Formula & Case & Functional & Magnetic moment within the departing fragment's atomic spheres (at 10.59 fs) [μB] & Magnetic moment within the departing fragment's atomic spheres (at 22.62 fs) [μB] & Magnetic moment within the departing fragment's atomic spheres (at 35.52 fs) [μB] & Magnetic moment within the departing fragment's atomic spheres (at 46.81 fs) [μB] & Magnetic moment within the departing fragment's atomic spheres (at 61.08 fs) [μB] & Magnetic moment within the departing fragment's atomic spheres (at 73.75 fs) [μB] \\
\hline
reconstructed bare m-HfO₂ (001) doped with S on O sites (11.4 nm⁻²) & recoil ejection of Hf from the surface, kick along the outward normal to the Hf atom, which has 2 Hf-O and 5 Hf-S bonds to the surface and lies 1.36 Å below the highest atom, 1.06 nm² cell at 0 K, one trajectory after a recoil of 21.3 eV, the departing fragment being the kicked atoms with any ligands that hung on them, less any that have broken away & r2SCAN molecular dynamics & 0.00 & 0.00 & 0.00 & 0.00 & 0.00 & 0.00 \\